Computed values

trigonal niobium(IV) sulfide (NbS2) (space group P-3m1), at 8 GPa by SCAN (remark: doubtful: it includes the strain energy of another functional's geometry) -> enthalpy difference with respect to the 2H (trigonal prismatic) structure 21.09 meV per atom